At the r2SCAN+rVV10 level, Na₂LiSb in F4̄3m shows an atomic volume of 22.7 Å^3/atom.
At the HSE06 level, BiRhO3 in Pnma shows a formation energy from the elements of -0.97 eV atom⁻¹.
According to r2SCAN+rVV10, half-Heusler ZrPtSn has a computed band gap of 1.12 eV.
According to HSE06, Ca₂Sc₂O₅ in R3̄m has a computed minimum direct band gap of 5.50 eV.
According to r2SCAN, a neutral K vacancy in RbKSi2 in P23 has a total magnetic moment difference (cell with one vacancy minus perfect cell) of 0.93 μ_B.
At the r2SCAN level, the (001) surface of Sc4Ag3Zn3 in P4/mmm shows a WF of 3.95 eV.
At the r2SCAN level, Na₂HgS₂ in Cmce shows a density of 4.07 g/cm^3, an energy above the convex hull of competing phases of 19 meV per atom and a cohesive energy (E_coh) of 2.61 eV atom⁻¹.
At the HSEsol level, BeWO4 in F-43m shows a computed minimum direct band gap of 6.76 eV, a computed band-gap energy (incl. SOC) of 6.38 eV, a density of 3.65 g/cm^3 and an energy above the convex hull of competing phases of 45 meV per atom.
According to r2SCAN, V_Zn (q = 0) in Hf₄Au₂Zn in I4/mmm (Zn-rich) has an E_f of 1.88 eV.
According to r2SCAN+rVV10, Ba16Hf8S35 in P1 has a computed band gap of 0.00 eV.
At the RPBE level, the (100) face of La₆SnTe₇ in P2₁ shows a H adsorption energy (RPBE) of -0.18 eV, a DFT-RPBE CO adsorption energy of -0.66 eV and a ΔE_H* − ΔE_CO* from RPBE of 0.48 eV.
At the r2SCAN level, Sr₂ScTaO₆ in P2₁/c shows a formation energy from the elements of -3.50 eV atom⁻¹.
At the HSE06 level, NaAlTe₂ in I4̄2d shows a computed band gap of 3.09 eV.
According to r2SCAN, the (110) face of V₆Ni₁₆Si₇ in Fm3̄m has a surface energy of 2.24 J m⁻².
According to r2SCAN, PdZr₂S₄ in C2/m has a modulus of elasticity in shear of 28 GPa and an E of 73 GPa.
According to HSE06, RbF·H₂O in Cm has a computed minimum direct band gap of 7.51 eV.
At the r2SCAN level, TiMoAl2 in I4/mmm shows an atomic volume of 15.4 Å^3/atom.
According to r2SCAN, LiAlP₄ in P4₁ has an atomic volume of 20.4 Å^3/atom.
At the r2SCAN level, BaHf₂TiN₄ in R3̄m shows a formation energy from the elements of -1.65 eV atom⁻¹.
At the r2SCAN level, Na₇Bi₂Nb₅O₂₁ in R3̄ shows a formation energy from the elements of -2.31 eV atom⁻¹.
According to DD-RSH-CAM with spin-orbit coupling, Ba₄Sr₅B₆N₁₂ in P4̄3m has an offset of the lowest direct gap above the band gap calculated with DD-RSH-CAM of 0.00 eV.
According to derived from HSE06, and from the study of self-trapping (r2SCAN+rVV10, with the carrier's self-interaction removed), with any spin-orbit correction, potassium amide (KNH₂) in P2₁/m has a computed separation of the self-trapped hole level from the CBM (any SOC correction included in the gap) of 1.91 eV.
According to r2SCAN, the (101̄4) face of α-lithium gallate in R3̄m has a surface energy of 0.89 J m⁻².
According to r2SCAN, ε-FeSi in P213 (remark: the magnetic order is undecided) has a largest local moment of 1.50 μ_B, a magnetization of 0.00 T, a Fermi-level spin polarization magnitude of 0.00 % and an energy by which FM order is favored over the best competing order of -2.8 meV per magnetic atom. Experiment gives FeSi (phase not stated) a saturation moment per atom of 0.1 μB (5 K, disordered alloy, per Fe atom, magnetisation measurements).
According to r2SCAN, the (11-20) surface of InAlS3 in P61 has an IP of 6.46 eV.
At the r2SCAN level, the (100) face of half-Heusler ScNiSb in F4̄3m (remark: on (100), next to Ni) shows a ΔE‡_diss(H₂*, r²SCAN) of 0.03 eV, a DFT-r2SCAN transition-state energy for bond cleavage in H₂ of -0.76 eV and a final-state energy for H₂ dissociation onto adjacent sites (r2SCAN) of -0.81 eV.
According to r2SCAN, CoCuAl₂ in Fm3̄m has a density of 6.02 g/cm^3, an energy above the convex hull of competing phases of 64 meV per atom, a cohesive energy (E_coh) of 4.29 eV atom⁻¹ and a DOS at the Fermi level of 0.38 per eV per atom.
At the HSE06 level, KCuSe in P63/mmc shows a computed minimum direct band gap of 1.30 eV, a computed band-gap energy (incl. SOC) of 1.26 eV, a density of 4.08 g/cm^3 and an energy above the convex hull of competing phases of -23 meV per atom.
At the r2SCAN level, the (001) face of Cs₂AgVS₄ in Fddd shows a surface energy of 0.10 J m⁻².
At the PBEsol level, In₃N₂ in P3m1 shows a density of 6.95 g/cm^3, an energy above the convex hull of competing phases of 57 meV per atom and a DOS at the Fermi level of 0.15 per eV per atom.
At the r2SCAN level, the (101) face of Sc₄Ag₂GaAl in P4/mmm shows a surface energy of 1.37 J m⁻².
At the r2SCAN+rVV10 level, Na₂MgSnS₄ in P2/m shows an atomic volume of 20.0 Å^3/atom.